Cs2MgGeTe2Se2 [C2], (100) surface | HSE06, as a correction to r²SCAN+rVV10 (remark: a learned potential puts a cut that couldn't be used 0.07 J/m² lower) | HSE06-calculated ionization energy (IE): 5.26 eV | hybrid-functional (HSE06) electron affinity at the most stable facet: 2.76 eV
B3Se2S [P-3m1] | r²SCAN+rVV10 | volume per atom: 15.4 Å³ per atom
Lu2ScSiC [Cmcm] | DFT (r2SCAN) | largest local moment: 0.08 Bohr magnetons | magnetisation μ0M: 0.00 T | magnitude of the spin polarisation of the Fermi-level density of states: 0.00 %
In31MoSbSn15Te16 [P1, triclinic] | r²SCAN+rVV10 | calculated energy gap: 0.00 eV
TmAgSe2 [P-421m] | DFT (r2SCAN) | calculated density: 7.62 g/cm³ | formation energy with respect to competing phases: -3 meV atom⁻¹; vs measured: TmAgSe2 (orthorhombic, AgErSe2 type, P212121): density = 7.35 g/cm³ (X-ray density)
Br18Cs6NaPb5 [P-1, triclinic] | r²SCAN+rVV10 | volume per atom: 38.2 Å³ per atom
KInO2 [Pna21] | the study of doping limits (r²SCAN, against HSE06's band edges) | p-type pinning energy relative to the VBM: 0.78 eV | n-type doping limit below the CBM: -1.11 eV
CoO4V [P-1, triclinic] | r²SCAN+U | calculated energy gap: 0.96 eV